Calculated properties

gas-phase reaction WF3(OH)3 → WF3(OH)2 + OH | a collision-limit estimate on ωB97M(2)//PBE0-D3(BJ) (remark: not checked against measurements) | log10 of an upper bound on the high-pressure rate constant in s⁻¹ at 200 °C: -21.4 | log10 of an upper bound on the high-pressure rate constant in s⁻¹ at 300 °C: -14.4 | log10 of an upper bound on the high-pressure rate constant in s⁻¹ at 400 °C: -9.6
the gas-phase reaction ZnCl(OEt) → Zn(OEt) + Cl | a collision-limit estimate on ωB97M(2)//PBE0-D3(BJ) (remark: not checked against measurements) | log10 of an upper bound on the high-pressure rate constant in s⁻¹ at 200 °C: -31.4 | log10 of an upper bound on the high-pressure rate constant in s⁻¹ at 300 °C: -23.0 | log10 of an upper bound on the high-pressure rate constant in s⁻¹ at 400 °C: -17.1
gas-phase reaction Ta(NtBu)I3 → Ta(NtBu)I2 + I | a collision-limit estimate on CCSD(T)//PBE0-D3(BJ) (remark: not checked against measurements) | log10 of an upper bound on the high-pressure rate constant in s⁻¹ at 200 °C: -19.1 | log10 of an upper bound on the high-pressure rate constant in s⁻¹ at 300 °C: -12.6 | log10 of an upper bound on the high-pressure rate constant in s⁻¹ at 400 °C: -8.0
gas-phase reaction BCl2(NHMe) → BCl2 + NHMe | a collision-limit estimate on CCSD(T)//PBE0-D3(BJ) (remark: not checked against measurements) | log10 of an upper bound on the high-pressure rate constant in s⁻¹ at 200 °C: -40.7 | log10 of an upper bound on the high-pressure rate constant in s⁻¹ at 300 °C: -30.2 | log10 of an upper bound on the high-pressure rate constant in s⁻¹ at 400 °C: -22.9
gas-phase reaction MgCp(NEt2) → MgCp + NEt2 | a collision-limit estimate on PBE0-D3(BJ) (remark: not checked against measurements) | log10 of an upper bound on the high-pressure rate constant in s⁻¹ at 200 °C: -12.1 | log10 of an upper bound on the high-pressure rate constant in s⁻¹ at 300 °C: -6.7 | log10 of an upper bound on the high-pressure rate constant in s⁻¹ at 400 °C: -3.0
the gas-phase reaction GeMe3(Me-amd) → GeMe3 + Me-amd, Me-amd: N,N'-dimethylacetamidinato | a collision-limit estimate on CCSD(T)//PBE0-D3(BJ) (remark: not checked against measurements; the program warned about an electronic state) | log10 of an upper bound on the high-pressure rate constant in s⁻¹ at 200 °C: -19.1 | log10 of an upper bound on the high-pressure rate constant in s⁻¹ at 300 °C: -12.2 | log10 of an upper bound on the high-pressure rate constant in s⁻¹ at 400 °C: -7.4
the gas-phase reaction Ag(NEt2) → Ag + NEt2 | a collision-limit estimate on ωB97M(2)//PBE0-D3(BJ) (remark: not checked against measurements) | log10 of an upper bound on the high-pressure rate constant in s⁻¹ at 200 °C: 1.9 | log10 of an upper bound on the high-pressure rate constant in s⁻¹ at 300 °C: 4.4 | log10 of an upper bound on the high-pressure rate constant in s⁻¹ at 400 °C: 6.1
the gas-phase reaction BMe2(CH2SiMe3) → BMe2 + CH2SiMe3 | a collision-limit estimate on CCSD(T)//PBE0-D3(BJ) (remark: not checked against measurements) | log10 of an upper bound on the high-pressure rate constant in s⁻¹ at 200 °C: -27.9 | log10 of an upper bound on the high-pressure rate constant in s⁻¹ at 300 °C: -19.4 | log10 of an upper bound on the high-pressure rate constant in s⁻¹ at 400 °C: -13.5
the gas-phase reaction Ta(SiH3)Cl4 → TaCl4 + SiH3 | a collision-limit estimate on PBE0-D3(BJ) (remark: not checked against measurements) | log10 of an upper bound on the high-pressure rate constant in s⁻¹ at 200 °C: -2.4 | log10 of an upper bound on the high-pressure rate constant in s⁻¹ at 300 °C: 1.1 | log10 of an upper bound on the high-pressure rate constant in s⁻¹ at 400 °C: 3.5
gas-phase reaction SnMe3(OtBu) → SnMe2(OtBu) + Me | a collision-limit estimate on ωB97M-V//PBE0-D3(BJ) (remark: not checked against measurements) | log10 of an upper bound on the high-pressure rate constant in s⁻¹ at 200 °C: -13.5 | log10 of an upper bound on the high-pressure rate constant in s⁻¹ at 300 °C: -7.9 | log10 of an upper bound on the high-pressure rate constant in s⁻¹ at 400 °C: -4.0
gas-phase reaction InCl2(NHMe) → InCl2 + NHMe | a collision-limit estimate on r2SCAN-D4//PBE0-D3(BJ) (remark: not checked against measurements) | log10 of an upper bound on the high-pressure rate constant in s⁻¹ at 200 °C: -6.4 | log10 of an upper bound on the high-pressure rate constant in s⁻¹ at 300 °C: -2.0 | log10 of an upper bound on the high-pressure rate constant in s⁻¹ at 400 °C: 1.1
gas-phase reaction SiCpMe3 → SiMe3 + Cp | a collision-limit estimate on ωB97M-V//PBE0-D3(BJ) (remark: not checked against measurements) | log10 of an upper bound on the high-pressure rate constant in s⁻¹ at 200 °C: -16.3 | log10 of an upper bound on the high-pressure rate constant in s⁻¹ at 300 °C: -10.0 | log10 of an upper bound on the high-pressure rate constant in s⁻¹ at 400 °C: -5.7
the gas-phase reaction BrF3 → BrF2 + F | a collision-limit estimate on CCSD(T)//PBE0-D3(BJ) (remark: not checked against measurements) | log10 of an upper bound on the high-pressure rate constant in s⁻¹ at 200 °C: -7.9 | log10 of an upper bound on the high-pressure rate constant in s⁻¹ at 300 °C: -3.5 | log10 of an upper bound on the high-pressure rate constant in s⁻¹ at 400 °C: -0.5
gas-phase reaction Co(triaz)3 → Co(triaz)2 + triaz, triaz: 1,3-diisopropyltriazenido | a collision-limit estimate on r2SCAN-D4//PBE0-D3(BJ) (remark: not checked against measurements; the functionals disagree widely; a ground state's spin is unsure) | log10 of an upper bound on the high-pressure rate constant in s⁻¹ at 200 °C: -0.3 | log10 of an upper bound on the high-pressure rate constant in s⁻¹ at 300 °C: 4.2 | log10 of an upper bound on the high-pressure rate constant in s⁻¹ at 400 °C: 7.3
gas-phase reaction Ir(hfac)(cod) → Ir(cod) + hfac, cod: 1,5-cyclooctadiene, hfac: hexafluoroacetylacetonato | a collision-limit estimate on PBE0-D3(BJ) (remark: not checked against measurements) | log10 of an upper bound on the high-pressure rate constant in s⁻¹ at 200 °C: -34.7 | log10 of an upper bound on the high-pressure rate constant in s⁻¹ at 300 °C: -24.8 | log10 of an upper bound on the high-pressure rate constant in s⁻¹ at 400 °C: -17.8
gas-phase reaction SiF3(NH2) → SiF2(NH2) + F | a collision-limit estimate on CCSD(T)//PBE0-D3(BJ) (remark: not checked against measurements) | log10 of an upper bound on the high-pressure rate constant in s⁻¹ at 200 °C: -58.4 | log10 of an upper bound on the high-pressure rate constant in s⁻¹ at 300 °C: -45.1 | log10 of an upper bound on the high-pressure rate constant in s⁻¹ at 400 °C: -35.8
the gas-phase reaction ReCp(CO)2(NH3) → ReCp(CO)2 + NH3 | a collision-limit estimate on ωB97M-V//PBE0-D3(BJ) (remark: not checked against measurements) | log10 of an upper bound on the high-pressure rate constant in s⁻¹ at 200 °C: 0.4 | log10 of an upper bound on the high-pressure rate constant in s⁻¹ at 300 °C: 3.4 | log10 of an upper bound on the high-pressure rate constant in s⁻¹ at 400 °C: 5.5
gas-phase reaction ZnMe(CH2SiMe3) → ZnMe + CH2SiMe3 | a collision-limit estimate on ωB97M-V//PBE0-D3(BJ) (remark: not checked against measurements) | log10 of an upper bound on the high-pressure rate constant in s⁻¹ at 200 °C: -15.6 | log10 of an upper bound on the high-pressure rate constant in s⁻¹ at 300 °C: -9.5 | log10 of an upper bound on the high-pressure rate constant in s⁻¹ at 400 °C: -5.3
gas-phase reaction Hf(MeCp)2Me(OMe) → Hf(MeCp)Me(OMe) + MeCp | a collision-limit estimate on r2SCAN-D4//PBE0-D3(BJ) (remark: not checked against measurements) | log10 of an upper bound on the high-pressure rate constant in s⁻¹ at 200 °C: -18.4 | log10 of an upper bound on the high-pressure rate constant in s⁻¹ at 300 °C: -11.4 | log10 of an upper bound on the high-pressure rate constant in s⁻¹ at 400 °C: -6.5
gas-phase reaction HfF4(NMe3) → HfF4 + NMe3 | a collision-limit estimate on ωB97M-V//PBE0-D3(BJ) (remark: not checked against measurements) | log10 of an upper bound on the high-pressure rate constant in s⁻¹ at 200 °C: 5.3 | log10 of an upper bound on the high-pressure rate constant in s⁻¹ at 300 °C: 7.6 | log10 of an upper bound on the high-pressure rate constant in s⁻¹ at 400 °C: 9.1
gas-phase reaction SnMe3(NC4H8) → SnMe3 + NC4H8, NC4H8: pyrrolidino | a collision-limit estimate on PBE0-D3(BJ) (remark: not checked against measurements) | log10 of an upper bound on the high-pressure rate constant in s⁻¹ at 200 °C: -7.8 | log10 of an upper bound on the high-pressure rate constant in s⁻¹ at 300 °C: -3.0 | log10 of an upper bound on the high-pressure rate constant in s⁻¹ at 400 °C: 0.3
gas-phase reaction Ge(NMe2)(OiPr)3 → Ge(NMe2)(OiPr)2 + OiPr | a collision-limit estimate on PBE0-D3(BJ) (remark: not checked against measurements) | log10 of an upper bound on the high-pressure rate constant in s⁻¹ at 200 °C: -19.0 | log10 of an upper bound on the high-pressure rate constant in s⁻¹ at 300 °C: -12.0 | log10 of an upper bound on the high-pressure rate constant in s⁻¹ at 400 °C: -7.1
gas-phase reaction [ZnH(OEt)]2 → 2 ZnH(OEt) | a collision-limit estimate on r2SCAN-D4//PBE0-D3(BJ) (remark: not checked against measurements) | log10 of an upper bound on the high-pressure rate constant in s⁻¹ at 200 °C: 1.1 | log10 of an upper bound on the high-pressure rate constant in s⁻¹ at 300 °C: 4.2 | log10 of an upper bound on the high-pressure rate constant in s⁻¹ at 400 °C: 6.4
the gas-phase reaction CHBr3 → CHBr2 + Br | a collision-limit estimate on r2SCAN-D4//PBE0-D3(BJ) (remark: not checked against measurements) | log10 of an upper bound on the high-pressure rate constant in s⁻¹ at 200 °C: -8.2 | log10 of an upper bound on the high-pressure rate constant in s⁻¹ at 300 °C: -3.7 | log10 of an upper bound on the high-pressure rate constant in s⁻¹ at 400 °C: -0.6
gas-phase reaction SbBr → Sb + Br | a collision-limit estimate on PBE0-D3(BJ) (remark: not checked against measurements) | log10 of an upper bound on the high-pressure rate constant in s⁻¹ at 200 °C: -14.4 | log10 of an upper bound on the high-pressure rate constant in s⁻¹ at 300 °C: -9.4 | log10 of an upper bound on the high-pressure rate constant in s⁻¹ at 400 °C: -5.9
gas-phase reaction Cu(tfac) → Cu + tfac, tfac: trifluoroacetylacetonato | a collision-limit estimate on ωB97M-V//PBE0-D3(BJ) (remark: not checked against measurements) | log10 of an upper bound on the high-pressure rate constant in s⁻¹ at 200 °C: -20.9 | log10 of an upper bound on the high-pressure rate constant in s⁻¹ at 300 °C: -14.3 | log10 of an upper bound on the high-pressure rate constant in s⁻¹ at 400 °C: -9.6
gas-phase reaction Y(NMe2)3 → Y(NMe2)2 + NMe2 | a collision-limit estimate on r2SCAN-D4//PBE0-D3(BJ) (remark: not checked against measurements) | log10 of an upper bound on the high-pressure rate constant in s⁻¹ at 200 °C: -15.4 | log10 of an upper bound on the high-pressure rate constant in s⁻¹ at 300 °C: -9.3 | log10 of an upper bound on the high-pressure rate constant in s⁻¹ at 400 °C: -5.1
gas-phase reaction Y(SiMe3)3 → Y(SiMe3)2 + SiMe3 | a collision-limit estimate on ωB97M-V//PBE0-D3(BJ) (remark: not checked against measurements) | log10 of an upper bound on the high-pressure rate constant in s⁻¹ at 200 °C: -5.7 | log10 of an upper bound on the high-pressure rate constant in s⁻¹ at 300 °C: -1.2 | log10 of an upper bound on the high-pressure rate constant in s⁻¹ at 400 °C: 1.9
gas-phase reaction GaH2I → GaHI + H | a collision-limit estimate on ωB97M-V//PBE0-D3(BJ) (remark: not checked against measurements) | log10 of an upper bound on the high-pressure rate constant in s⁻¹ at 200 °C: -18.5 | log10 of an upper bound on the high-pressure rate constant in s⁻¹ at 300 °C: -12.3 | log10 of an upper bound on the high-pressure rate constant in s⁻¹ at 400 °C: -7.9
gas-phase reaction BH2(NCO) → BH2 + NCO | a collision-limit estimate on ωB97M-V//PBE0-D3(BJ) (remark: not checked against measurements) | log10 of an upper bound on the high-pressure rate constant in s⁻¹ at 200 °C: -46.2 | log10 of an upper bound on the high-pressure rate constant in s⁻¹ at 300 °C: -35.0 | log10 of an upper bound on the high-pressure rate constant in s⁻¹ at 400 °C: -27.2
the gas-phase reaction Y(OAc)3 → Y(OAc)2 + OAc | a collision-limit estimate on ωB97M-V//PBE0-D3(BJ) (remark: not checked against measurements; the functionals disagree widely) | log10 of an upper bound on the high-pressure rate constant in s⁻¹ at 200 °C: -47.5 | log10 of an upper bound on the high-pressure rate constant in s⁻¹ at 300 °C: -35.7 | log10 of an upper bound on the high-pressure rate constant in s⁻¹ at 400 °C: -27.5
the gas-phase reaction Sn(iPr)Cl3 → SnCl3 + iPr | a collision-limit estimate on CCSD(T)//PBE0-D3(BJ) (remark: not checked against measurements) | log10 of an upper bound on the high-pressure rate constant in s⁻¹ at 200 °C: -10.1 | log10 of an upper bound on the high-pressure rate constant in s⁻¹ at 300 °C: -4.9 | log10 of an upper bound on the high-pressure rate constant in s⁻¹ at 400 °C: -1.2